Simulation summary

Compound & Space group & Method & Result \\
\hline
orthorhombic K2TlCuBr5 & Cmc21 & r2SCAN+U+rVV10 & band centre from the valence band top (filled shells, Cu 3d) -1.68 eV; electrons per atom (filled shells, Br 4p) 5.5; band centre from the valence band top (filled shells, Br 4p) -2.35 eV \\
tetragonal Ca3SnTe4 & P4/mmm & r2SCAN+rVV10 & band centre from the valence band top (filled shells, Te 5p) -2.57 eV \\
orthorhombic RbTlAu2S2 & Amm2 & r2SCAN+rVV10 & band centre from the valence band top (filled shells, Au 5d) -3.58 eV; electrons per atom (filled shells, S 3p) 4.8; band centre from the valence band top (filled shells, S 3p) -2.70 eV \\
monoclinic TlH2I3 & C2/c & r2SCAN+rVV10 & band centre from the valence band top (filled shells, I 5p) -1.48 eV \\
Na2SnGeP2 & P3m1 & r2SCAN+rVV10 & band centre from the valence band top (filled shells, Ge 4p) -3.44 eV; electrons per atom (filled shells, P 3p) 3.8; band centre from the valence band top (filled shells, P 3p) -3.02 eV \\
monoclinic Tl2(SH)Cl & P21/m & r2SCAN+rVV10 & band centre from the valence band top (filled shells, S 3p) -2.45 eV; electrons per atom (filled shells, Cl 3p) 5.4; band centre from the valence band top (filled shells, Cl 3p) -2.50 eV \\
orthorhombic RbYbFeSe3 & Cmcm & r2SCAN+rVV10 & band centre from the valence band top (filled shells, Fe 3d) -4.14 eV; electrons per atom (filled shells, Se 4p) 4.8; band centre from the valence band top (filled shells, Se 4p) -2.94 eV \\
monoclinic CsBeUS4 & P21/m & r2SCAN+rVV10 & band centre from the valence band top (filled shells, S 3p) -2.37 eV \\
monoclinic CsBaNbSe4 & P21/m & r2SCAN+rVV10 & band centre from the valence band top (filled shells, Se 4p) -1.65 eV \\
rhombohedral Tl4Y3ScS8 & R-3m & r2SCAN+rVV10 & band centre from the valence band top (filled shells, S 3p) -2.69 eV \\
trigonal LiAcBiH & P3m1 & r²SCAN & band centre from the valence band top (filled shells, Bi 6p) -1.17 eV; electrons per atom (filled shells, H 1s) 1.2; band centre from the valence band top (filled shells, H 1s) -3.19 eV \\
monoclinic Rb2GeTe3 & C2/m & r2SCAN+rVV10 & band centre from the valence band top (filled shells, Te 5s) -10.08 eV; electrons per atom (filled shells, Te 5p) 4.6; band centre from the valence band top (filled shells, Te 5p) -1.40 eV \\
tetragonal CuInGa4Te8 & P-42m & r2SCAN+rVV10 & band centre from the valence band top (filled shells, Ga 4s) -7.27 eV; electrons per atom (filled shells, Ga 4p) 1.9; electrons per atom (filled shells, Te 5s) 1.7; band centre from the valence band top (filled shells, Te 5s) -11.35 eV; electrons per atom (filled shells, Te 5p) 4.3; band centre from the valence band top (filled shells, Te 5p) -2.90 eV \\
cubic GaNb4Te4Se4 & F-43m & r2SCAN+rVV10 & band centre from the valence band top (filled shells, Te 5s) -11.24 eV; electrons per atom (filled shells, Te 5p) 4.3; band centre from the valence band top (filled shells, Te 5p) -2.69 eV; electrons per atom (filled shells, Se 4p) 4.3; band centre from the valence band top (filled shells, Se 4p) -3.24 eV \\
trigonal NaAgSnCl6 & P-31c & r2SCAN+rVV10 & band centre from the valence band top (filled shells, Cl 3p) -2.26 eV \\
KAs2Se4 & P-1 & r2SCAN+rVV10 & band centre from the valence band top (filled shells, Se 4p) -2.53 eV \\
monoclinic RbKGeTeSe2 & C2/m & r2SCAN+rVV10 & band centre from the valence band top (filled shells, Se 4p) -1.68 eV \\
Na2CrSbTe4 & P2/m & r2SCAN+rVV10 & band centre from the valence band top (filled shells, Te 5s) -11.12 eV; electrons per atom (filled shells, Te 5p) 4.7; band centre from the valence band top (filled shells, Te 5p) -2.59 eV \\
monoclinic Rb3Tl2I5 & C2/m & r2SCAN+rVV10 & band centre from the valence band top (filled shells, I 5p) -1.10 eV \\
tetragonal Tl3Mn2Cl7 & I4/mmm & r2SCAN+U+rVV10 & band centre from the valence band top (filled shells, Cl 3p) -2.12 eV \\
K2NpCl6 & C2/m & r2SCAN+U & band centre from the valence band top (filled shells, Cl 3p) -1.62 eV \\
triclinic C2H4Cl2Pt & P-1 & r2SCAN+rVV10 & band centre from the valence band top (filled shells, Cl 3p) -2.65 eV \\
monoclinic Rb2Li2NpTe4 & C2/m & r2SCAN+rVV10 & band centre from the valence band top (filled shells, Te 5s) -9.66 eV; electrons per atom (filled shells, Te 5p) 4.8; band centre from the valence band top (filled shells, Te 5p) -1.25 eV \\
orthorhombic Cu2FeSiS4 & Pmn21 & r²SCAN & band centre from the valence band top (filled shells, S 3p) -4.36 eV \\